First-principles data

* bixbyite In2O3 (space group Ia-3), N on O's site next to Si on In's site, charge +1, spin 1/2, on the In site with 6 O at a mean 2.19 Å, about C1 symmetry, nucleus: In with 1 N at 2.08 Å and 5 O at 2.16 to 2.48 Å, 2.08 Å from the atom with the most spin: HSE06 (remark: this charge is never the stable one; the isotropic part lacks core polarization) A_iso(¹¹⁵In) -260 MHz, axial component of the ¹¹⁵In hyperfine tensor, (A∥ − a_iso)/2 -3.13 MHz
* InGaZnO4 (indium gallium zinc oxide) (space group P2/m, monoclinic), pair made of Zn on the Ga site and Zn on the Ga site (Zn_Ga–Zn_Ga), Ga and Zn ordered in rows, charge 0, spin 1, about C2h symmetry, nucleus: In with 6 O at 2.15 to 2.21 Å, 4.62 Å from the atom with the most spin, mean of 4 alike: PBEsol on HSE06 geometries (remark: a mean over unlike nuclei or directions; not a gapped ground state in this method; the isotropic part lacks core polarization) A_iso(¹¹⁵In) -9.96 MHz, axial component of the ¹¹⁵In hyperfine tensor, (A∥ − a_iso)/2 0.22 MHz
* InP (indium phosphide), In interstitial (In_i), charge +2, spin 1/2, about Td symmetry, nucleus: In with 4 P at 2.62 Å and 6 In at 3.14 Å, part of the defect and with the most spin: DD-PBE0 on HSE06 geometries (remark: the isotropic part lacks core polarization) A_iso(¹¹⁵In) 6458 MHz, axial component of the ¹¹⁵In hyperfine tensor, (A∥ − a_iso)/2 0.00 MHz